DFT results

1. niobium arsenide (#109): r2SCAN with spin–orbit coupling (remark: The undoped crystal's own electrons and holes change the coefficient by 10 μV/K or more up to 10²⁰ per cm³ at 300 K, up to 10²⁰ at 600 K and up to 10²¹ at 900 K, and the second set's often at heavier doping and lower temperature too. Those values, of which some even have their sign reversed, hang on the overlap, and on giving electrons and holes the same relaxation time. r2SCAN can close a real gap. HSE06 gives these bands no gap) Seebeck coefficient along a at zero doping and T = 300 K -17 μV/K, Seebeck coefficient along a at zero doping and T = 600 K -8 μV/K, Seebeck coefficient along a at zero doping and T = 900 K -7 μV/K, Sc (undoped, 300 K) 0 μV/K, Sc (undoped, 600 K) -10 μV/K, Sc (undoped, 900 K) -28 μV/K
2. As₂EuGa₂O₇ (#155): DFT-r2SCAN average on-site IFC (Eu) 93 N/m, average on-site IFC (Ga) 388 N/m, average on-site IFC (As) 401 N/m, average on-site IFC (O) 240 N/m